compound & space group & case & experiment & method & work function Φ [eV] \\
\hline
TiTa$_2$(01$\bar{1}$1) & P$\bar{3}$m1, trigonal & - & - & r2SCAN+rVV10 & 4.76 \\
ordered Sr$_{0.5}$Ca$_{0.5}$NiH$_3$(211) & Fm$\bar{3}$m, cubic & without spin polarization & - & r²SCAN & 2.78 \\
hexagonal close-packed aluminum(10$\bar{1}$0) & - & - & Al (phase not stated): work function 4.28 eV (polycrystal or average over low-index faces) & r²SCAN & 4.20 \\
Sc8Hf3TaN12 & P63/mmc & (10-10) surface & - & r²SCAN & 3.91 \\
Zr$_2$Se$_2$S(013) & Fddd, orthorhombic & - & - & r²SCAN & 3.92 \\
NbZn$_2$Ga(011) & Cmcm, orthorhombic & - & - & r²SCAN & 4.18 \\
ordered Sr$_{0.5}$Ca$_{0.5}$Os$_3$PtSb$_{12}$(10$\bar{1}$1) & R$\bar{3}$, rhombohedral & - & - & r²SCAN & 4.37 \\
Zr$_5$Pb$_2$Te(001) & Cmcm, orthorhombic & - & - & r2SCAN+rVV10 & 3.37 \\
thallium monotelluride(210) & Fm$\bar{3}$m, cubic & - & - & r²SCAN & 4.89 \\
ordered Zr$_{0.25}$Ti$_{0.75}$(20$\bar{2}$1) & P6/mmm, hexagonal & - & - & r²SCAN & 3.81 \\
Pt$_5$Ga$_3$(100) & Cmmm, orthorhombic & - & - & r²SCAN & 4.54 \\
Ni3BeSi4 & R-3m & (10-14) surface, no spin & - & r²SCAN & 4.87 \\